DFT results

With the study of doping limits (r2SCAN, against HSE06's band edges), we obtain for stannite Cu2ZnGeS4 [I-42m] a n-type doping limit below the conduction-band bottom of 0.80 eV and a p-type doping limit above the valence-band top of 0.21 eV.
Calculations on cadmium hafnate [R3̄] with DFT-r2SCAN yield a formation energy of -2.76 eV/atom.